First-principles data

Crystal, Space group, Case, Theory, Remark, Result
MnS2, "R-3m, No. 166", -, PBEsol+DMFT, -, largest long-lived d-shell local moment in the paramagnetic state 2.951 μ_B; maximum equal-time d-shell moment 3.217 μ_B
SrHfO3, "Cmcm, No. 63", "erbium on the strontium site (8-fold site), Er doping level: 25%", r2SCAN, doubtful, total spin magnetic moment of the cell 2.43 μ_B; maximum local spin moment 2.428 μ_B
TaMnFe2Co4As4, Pm, -, SevenNet-l3i5 (machine-learned potential), -, polycrystalline shear wave velocity 2.322 km/s; θ_D from elastic constants 331.6 K
Ti2GeO6, "C222, No. 21", -, PBEsol, doubtful, average distance from Ge to its 4 nearest neighbors 1.743 Å
InNbO4, "C2, No. 5", -, r2SCAN, -, harmonic mean of the directional hole effective masses 3.125 m_0
(001) SrMg2Pt surface, "Cmcm, No. 63", 16.2 Å slab, r2SCAN, -, WF 3.22 eV
Sc4TaP4N, "Immm, No. 71", -, PBEsol, -, heat of formation -1.33 eV/atom
ScMn2Al5, "I4/mmm, No. 139", "neutral scandium-site vacancy, 32-atom host supercell", r2SCAN, -, density of states N(E) averaged over approximately E_F ± 0.4 eV 0.441 states/eV per atom; spin polarization P close to the Fermi level -21.16 %; total spin magnetic moment of the cell 24.53 μ_B; maximum local spin moment 3.324 μ_B
Ba3In2As4, "C2/m, No. 12", -, HSE06, -, heat of formation -0.98 eV/atom
SrPdP, P213, "(001) surface, 12.7 Å film", BEEF-vdW, -, computed band gap 0.00 eV
(010) CuBSe2 surface, "Pna2_1, No. 33", 7.3 Å slab, PBEsol, -, electron affinity χ 3.67 eV
CoCu2Al4, "Cm, No. 8", -, r2SCAN, -, θ_D from elastic constants 422.9 K
Ru2CoCuAl2, P4/mmm, "(101) surface, 8.3 Å film", HISS, -, computed band gap 0.00 eV
La2YLu3O9, "P3m1, No. 156", "sulfur on the oxygen site (site 7 of 9), S doping level: 2.78%", HSE06, -, computed largest eigenvalue gap in the neighborhood of the Fermi level 4.894 eV; computed highest occupied to lowest unoccupied eigenvalue gap 4.894 eV
La2ScRh4Ge3, "C222, No. 21", "antimony on the germanium site (8-fold site), 1 of 9 replaced", r2SCAN+D3(BJ), doubtful: it includes the strain energy of another functional's geometry, substitution energy -0.40 eV
(101) MgSc2Ge2 surface, "P4/mbm, No. 127", 12.0 Å slab, N12, -, density of states N(E) averaged over approximately E_F ± 0.2 eV 0.499 states/eV per atom